crystal; space group; case; method; result
Li2MgSnSe4; Pmn21; (120)-oriented surface; r2SCAN+rVV10; E_surf 0.38 J/m2
NaInO2; R-3m; -; r2SCAN+rVV10; "shear modulus 66 GPa; modulus of elasticity in tension 165 GPa"